Computed values

MoF6 adsorbed on a full inhibitor layer of (dimethylamino)trimethylsilane (bound by SiMe3(NMe2) + H* → SiC3H9* + C2H7N; 2.7 per nm²) on amorphous Al2O3 with 7.2 OH per nm² (1.11 nm² cell) was studied in r2SCAN+rVV10 (remark: one patch of a glass that a learned potential made; the slab has a lower form), where its minimum F(molecule)–H(surface) distance equals 1.86 Å, its height of the precursor Mo atom above the topmost heavy atom of the undisturbed layer equals -1.1 Å and its net molecular charge in the adsorbed state (Bader partitioning) equals -0.15 e.
MoOF4 adsorbed on a full inhibitor layer of acetic acid (bound by AcOH + NH2* → C2H3O2* + NH3; 4.3 per nm²) on amorphous Si₃N₄ with surface densities of 4.3 NH₂ and 4.3 NH per nm² (surface cell area 1.16 nm²) was studied in r2SCAN+rVV10 (remark: one patch of a glass that a learned potential made; the slab has a lower form), where its minimum F(molecule)–H(surface) distance equals 2.09 Å, its shortest Mo–O distance between the molecule and an inhibitor (Mo in the molecule, O in the inhibitor) equals 2.30 Å, its height of the precursor Mo atom above the topmost heavy atom of the undisturbed layer equals 0.3 Å and its net molecular charge in the adsorbed state (Bader partitioning) equals -0.10 e.